First-principles data

We ran HSEsol on orthorhombic Fe4 Mn1 in Fmmm and found that its theoretical band gap is 0.0 eV.
When a neutral Ru-on-Pd antisite in RuPdGaAl in Pmmm (32-atom cell) is calculated with HSE06, the density of states within about 0.4 eV of the Fermi level is 0.146 states/eV per atom.
When an As-on-Al substitution (site 3 of 3) in hexagonal Al5 W1 in P6<sub>3</sub>22 (10% As doping) is calculated with r2SCAN, the lattice constant a is 4.888 Å, the lattice constant c is 8.820 Å, the mean distance from the doped site to its 12 nearest neighbours is 2.793 Å and the change in volume per atom is 0.729 %.
When the (11-20) surface of BaVAsO6 in P312 (5.0 Å film) is calculated with SCAN, the ionization potential is 8.0 eV.
When neutral antisite Co on the Ni sublattice in tetragonal Co1 Mo2 Ni1 in P4/mmm (supercell size: 32 atoms) is calculated with PBEsol, the density of states within about 0.4 eV of the Fermi level is 0.912 states/eV per atom, the net spin moment of the cell is 0.000 μB and the largest spin moment on one atom is 0.000 μB.
When tetragonal Ga3 Nb1 Ti4 in I4/mmm is calculated with r2SCAN, the lattice constant a is 4.407 Å, the lattice constant c is 13.14 Å, the density is 6.422 g/cm³, the mean distance to the nearest neighbour is 2.709 Å and the shortest distance between two atoms is 2.696 Å.
When Ag substituting for Bi in rhombohedral Bi in R-3m (1 in 32) is calculated with LAK, the density of states within about 0.4 eV of the Fermi level is 0.263 states/eV per atom.
We ran WC on rhombohedral In1 Ni2 O6 Ti1 in R3 (remark: doubtful: it includes the strain energy of another functional's geometry) and found that its energy of mixing from InNiO3 and TiNiO3 in the R3c structure is 14.19 meV/atom.
When monoclinic Ba2 Cu2 Hf1 S5(010) in C2/m (thickness t = 7.8 Å) is calculated with vdW-DF-C09 (remark: doubtful: it includes the strain energy of another functional's geometry), the surface energy is 0.8 J/m².
When a thin (110)-oriented layer of Cu2 Gd1 In1 (thickness of about 9 Å, with substitution of the outermost Gd by Lu) is calculated with PBEsol, the mean distance to the nearest neighbour is 2.748 Å, the height between the outermost atoms is 7.279 Å and the distance from a replaced site to the nearest atom of the rest of the film is 2.736 Å.
When trigonal ordered Hf<sub>1.5</sub>Zr<sub>0.5</sub>CSn(11-20) in P3m1 (thickness t = 5.0 Å) is calculated with PET-MAD-S 1.6 (machine-learned potential), the surface energy is 2.1 J/m².
When monoclinic Fe4 Ni1 Pd2 Pt2 in C2/m is calculated with PET-OMat-S (machine-learned potential), the energy of formation is -0.1 eV per atom.
When a neutral Li interstitial in monoclinic Cd3 Pb4 Se8 Sn1 in Pm (supercell size: 32 atoms) is calculated with r2SCAN, the largest shift of a host atom is 0.371 Å.
When a neutral Se vacancy (next to 3 Cr) in Cr3GaTiSe8 in R3m (26-atom cell) is calculated with PBEsol+DMFT, the largest lasting moment of a d shell in the paramagnet is 3.736 μB and the largest instantaneous moment of a d shell is 3.886 μB.
When a P-on-Se substitution in a sheet of ordered MoSSe<sub>0.5</sub>Te<sub>0.5</sub> (sublattice concentration 1/6) is calculated with HISS, the theoretical widest gap near the Fermi level is 1.058 eV, the theoretical gap between filled and empty levels is 0.828 eV, the net spin moment of the cell is 1 μB and the largest spin moment on one atom is 0.295 μB.
When trigonal C2 Hf1 Sc3 Sn2 in P3m1 is calculated with PET-MAD-S 1.6 (machine-learned potential), the elastic constant C44 is 66.20 GPa, the Poisson's ratio (Hill average) is 0.207, the longitudinal speed of sound in a polycrystal is 5.263 km/s, the transverse speed of sound in a polycrystal is 3.198 km/s and the elastic Debye temperature is 402.3 K.